Computed values

Within r2SCAN-D4//ωB97X-D3(BJ), the gas-phase dissociative ionization e⁻ + InMe2(GeH3) → InMe(GeH3) + CH3⁺ + 2 e⁻ (remark: not checked against measurements) is found to have a thermochemical threshold at 0 K of 12.54 eV.

Indium on the silver sublattice at the γ$_{us}$ configuration for (111) slip by 1/6[11$\bar{2}$] in elemental silver (space group No. 225) was studied in RPBE on r2SCAN geometries (remark: not checked against measurements), where its ΔE$_{seg}$ (site adjacent to the fault plane, nearest position, negative = segregation favored) equals -0.023 eV.